Calculated properties

crystal, space group, case, theory, remark, result
ZnInGaO4, "R3m, #160", "Cr at the In position, direction-averaged, ordered cell, neutral charge state, unpaired electrons: 3", HSE06 (partly with r2SCAN force constants) + T-matrix and Boltzmann transport, "the same calculation in r2SCAN missed its lab check; leaves out scattering by the defect's spin or reorientation; the real, disordered material conducts heat much less well", κ_lat(300 K) at a defect concentration of 1×10¹⁷ cm⁻³ 25.4 W m-1 K-1; lattice thermal conductivity at 300 K for a defect concentration of 1 × 10¹⁸ cm⁻³ 25.4 W m-1 K-1; phonon thermal conductivity at 300 K and a defect density of 1 × 10¹⁹ cm⁻³ 25.2 W m-1 K-1; lattice heat conductivity for 1 × 10²⁰ defects per cubic centimetre at 300 K 23.9 W m-1 K-1; lattice thermal conductivity (LTC) with 1 × 10^21 defects/cm^3 at T = 300 K 17.9 W m-1 K-1
the reaction CH3CHNH* → CH3CNH* + H* on Rh(111), -, -, harmonic transition-state theory on optB88-vdW//rev-vdW-DF2, the same calculation in rev-vdW-DF2 missed its lab check on barriers, "log10 of the forward rate coefficient in s⁻¹ at 200 °C 9.3; log10 of the forward rate coefficient in s⁻¹ at 300 °C 10.0; log10 of the forward rate coefficient in s⁻¹ at 400 °C 10.5; log10 of the reverse rate coefficient in s⁻¹ per surface site at 300 °C, for unit coverages of the reacting species 6.1; log₁₀ of the surface reaction probability per collision from the gas phase at 300 °C 0.0"
F on O's site in a stack of monoclinic ZrO2(010) between TiN(001) electrodes with 5.5 more O per nm², -, "4.6 Å from the electrode's outer plane at interface 1, in the monoclinic ZrO2, at a site bonded to 3 Zr, 9.2×10¹³ per cm²", r²SCAN, one site in one model, "charge state q(E_F = E_F,electrode) 1 e; Bader electron transfer from the defect to the electrode 0.37; Q_Bader(F) -0.81 e; closest-neighbor bond length of the F atom, to Zr 2.2 Å"
clean W(110) surface, -, "reaction Hf(MeCp)2Me(OMe) → C14H19HfO* + H* (by C-H scission; Hf(MeCp)2Me(OMe) = methoxo(methyl)bis(methylcyclopentadienyl)hafnium), A = 1.13 nm² per cell", optB88-vdW//r2SCAN+rVV10, r2SCAN+rVV10 missed its lab check on barriers; crowded by its periodic images, transition-state energy relative to the separated reactants -2.24 eV
"single Au vacancy on AuAl(10-1) (P21/m phase, Al/Au termination)", -, "ideal bulk cut, most stable termination, unit cell with β = 92°", PBEsol + transition-state theory with r2SCAN vibrations, the same calculation in r2SCAN missed its lab check on pure metals' adatoms; a lower path may exist; this ideal face wouldn't be stable in equilibrium, "base-10 logarithm of the defect diffusion coefficient (cm²/s) across [010] at 300 °C -8.9; decimal logarithm of the thickness-weighted surface mass diffusivity δD in cm³/s at 100 °C, across [010], in the stoichiometric crystal -30.1; decimal logarithm of the thickness-weighted surface mass diffusivity δD in cm³/s at 300 °C, across [010], in the stoichiometric crystal -22.7; decimal logarithm of the thickness-weighted surface mass diffusivity δD in cm³/s at 400 °C, across [010], in the stoichiometric crystal -20.7"
"dried a-SiO2 with strained, exposed Si atoms and 1.4 free OH groups per nm²", -, "C atom (in C4H10Ga; bonded to 2 H, C and Ga; one of 2 alike) of reacted GaEt3 (split into C4H10Ga (on O) and C2H5 (on Si)), surface concentration Γ = 0.69 nm⁻²", PBEsol ΔSCF on r2SCAN+rVV10 geometries, "its lab check passed, but had no case like this; one small patch, and a learned potential made the glass; the surface is metastable, as it has a lower form; other products may be lower", "C 1s core-level binding energy (CLBE, from the surface's pre-adsorption vacuum level, aligned to one measured peak) 289.64 eV"
decomposition of adsorbed CCHCHCHC(C)CC to adsorbed CCHCHCHCC and adsorbed C2 on the Mo(321) surface, -, -, r2SCAN+rVV10//rev-vdW-DF2, the same calculation in rev-vdW-DF2 missed its lab check, activation energy from the adsorbed reactant 0.36 eV
hydroxylated m-HfO2(-111) with terminal and bridging OH coverages of 2.3 and 2.3 nm⁻², -, "O atom (bonded to C and Si, and to Hf of the surface; one of 2 alike) of intact adsorbed Si(OEt)4, surface concentration Γ = 0.76 nm⁻²", HSE06 ΔSCF on r2SCAN+rVV10 geometries, "its lab check passed, but had no case like this", "O 1s core-level binding energy (CLBE, from the surface's pre-adsorption vacuum level, aligned to one measured peak) 536.73 eV; O 1s CLS relative to the substrate component 1.54 eV"
Si, "Fd-3m, #227", "90° Shockley partial dislocation with an Mg interstitial, Burgers vector 1/6⟨112⟩, line along ⟨110⟩, glide plane (111), core structure: glide set, with the double-period reconstruction, one defect per 15.4 Å of line", dielectric-dependent r2SCAN hybrid on r2SCAN geometries, the same calculation in r2SCAN missed its lab check, "binding energy to the dislocation (positive = attractive) for a mid-gap Fermi level, charge state +1 at the core and +2 in the bulk 0.78 eV"
"AlMe2(OiPr) adsorbed on fluorinated α-Al2O3(0001), with 15.3 bridging F per nm²", -, "coverage 0.73 per nm², intact", ωB97M-V//r2SCAN+rVV10, "not checked against measurements; counts from the monomer, though the vapour can be largely dimers", "adsorption energy, negative when adsorption is favourable -0.57 eV"
m-ZrO2, -, "Te at the O position, O site with Zr coordination number 3 and average bond distance 2.09 Å, supercell moment 0 μB for charge +2, 1 μB for charge +1, metastable atomic arrangement for charge +1", HISS, it has rearranged away from the named sites; one charge is never the lowest (negative U), total mass-weighted distortion ΔQ (+2/+1) 4.41 amu^½ Å; peak atomic displacement for the +2/+1 charge-state pair 0.39 Å
rutile GeO2, P42/mnm, "Ru migration by the interstitial mechanism, path: the lowest for long-range travel along one line, charge +2", PBEsol, a rival form or path lies close; not checked against measurements, "lowest eigenvalue of the saddle-point elastic dipole tensor relative to the orientation-averaged ground state (positive for lattice expansion) -0.1 eV; second-largest eigenvalue of the migration dipole tensor P_sad − ⟨P_gs⟩, ground state averaged over its orientations, positive sign for dilation 10.3 eV; largest principal value of the saddle-point elastic dipole tensor relative to the orientationally averaged ground-state dipole tensor (positive for lattice expansion) 15.5 eV"
O at an interstitial site in amorphous In-Ga-Zn oxide (In:Ga:Zn = 5:1:3 at. ratio), -, "at a site where it rests at charge 0 as a peroxide ion, with O bonded to Ga at 2.03 Å, Zn at 2.14 Å, In at 2.37 Å, and O bonded to Zn at 2.13 Å, Zn at 2.21 Å, In at 2.31 Å", HSE06, "a learned potential made the glass; not checked against measurements, and a related check on crystals missed; a single hole may be bound too weakly; one site in one model", (0/−1) level's depth below the conduction band minimum 0.34 eV; (−1/−2) level's depth below the conduction band minimum 0.93 eV; (0/−1) level relative to the valence band maximum 1.80 eV; (−1/−2) level relative to the valence band maximum 1.21 eV
Ru, "P63/mmc, #194", "atomic H adsorbate on the (0001)-oriented surface, unreconstructed, with the B step (close-packed, with a triangular microfacet), on the vicinal (01-19) surface with terraces 10.5 Å wide on average, between A and B steps in turn, one H per 8.1 Å of step, with H in the terrace's middle, bonded to 1 Ru of the terrace", PBEsol, -, perpendicular distance d_⊥ above the bulk-terminated terrace 1.58 Å; shortest H-Ru interatomic distance 1.64 Å
hafnium-doped wurtzite AlN (12.5% of the cation sites) with 4.17% compensating cation vacancies, -, "σ = 0, Al40Hf6N48 SQS (one configuration), homogeneous P reversal, wurtzite → h-BN-like → inverted wurtzite", r2SCAN+rVV10, this method missed its lab check; real films switch at far lower fields, "forward-switching intrinsic E_c, from the steepest gradient of the energy–polarization path 19.5 MV/cm; intrinsic coercive field for backward switching, from the steepest slope of the energy path 19.3 MV/cm"
"zinc-doped ZrO2, antipolar orthorhombic phase (Pbca), 9.38% of cation sites doped, 4.69% of oxygen sites vacant as compensation", -, "zero pressure, one Zr29Zn3O61 SQS", PBEsol, not checked against measurements, "pseudocubic lattice parameter, shortest axis 5.038 Å; median of the three pseudocubic lattice parameters 5.092 Å; longest pseudocubic lattice constant 5.195 Å"